Computed values

compound, symmetry, system, method, result
BaFe2S3, Cmcm, +4.5% shear strain between [100] and [001], AM05, DOS within ~0.4 eV of E_F 0.627 states/eV per atom
TiTaO4, "Pmn21, #31", -, SCAN, DOS within ~0.4 eV of E_F 0.395 states/eV per atom; spin polarisation in the vicinity of the Fermi level 45.54 %; largest on-site spin moment 0.439 μB
klockmannite copper monoselenide, "P63/mmc, #194", -, PBE+D4, DOS within ~0.4 eV of E_F 0.336 states/eV per atom
Pt6Si5, "P21/m, #11", "ε_[010] = -3%, uniaxial", r²SCAN, "DOS within ~0.4 eV of E_F 0.143 states/eV per atom; strain-induced change in total energy 6.717 meV per atom; uniaxial stress (+ tensile, − compressive) -4.681 GPa"
Ti3O, "P312, #149", +1% (0001) biaxial strain, GFN1-xTB (tight binding), DOS within ~0.4 eV of E_F 2.667 states/eV per atom
InSb (indium(III) antimonide), "Pmmn, #59", -, r²SCAN+D3(BJ), DOS within ~0.4 eV of E_F 0.411 states/eV per atom
CoRu3Si8, "Pm-3m, #221", -, r²SCAN, DOS within ~0.4 eV of E_F 0.486 states/eV per atom
PbGeCSi, P3m1, at 6 GPa, LDA, DOS within ~0.4 eV of E_F 0.217 states/eV per atom